Simulation summary

DFT (PBE) gives the (11$\bar{2}$0) surface of Mg$_{4}$TeSe$_{3}$ (#160) (8.7 Å thick film) an ionization energy of 5.81 eV.
DFT (PBE) predicts that the (11-20) surface of GaInAsBi (R3m) (8.9 Å film) has an ionization energy of 4.43 eV.
DFT (PBEsol) predicts that the (110) surface of KAlTi$_{2}$O$_{6}$ (#38) (4.3 Å thick film) has an ionization energy of 6.32 eV.
DFT (PBEsol) predicts that a (001)-oriented film of LiI (thickness of about 15 Å, with substitution of the outermost Li by Cu) has an ionization energy of 5.01 eV.
DFT (PBEsol) gives the (11$\bar{2}$0) surface of Ga$_{2}$Al$_{2}$SbAs$_{3}$ (#160) (10.4 Å thick film) an ionization energy of 4.95 eV.
r2SCAN meta-GGA gives the (11$\bar{2}$0) surface of InGaAsSb (#160) (6.5 Å thick film) an ionization energy of 4.99 eV.
DFT (PBEsol) predicts that the (11$\bar{2}$0) surface of InGa$_{2}$AlSb$_{4}$ (#156) (6.6 Å thick film) has an ionization energy of 4.96 eV.
r2SCAN+D3(BJ) predicts that an atomically thin sheet of InTe (#160) (2-layer) has an ionization energy of 5.22 eV.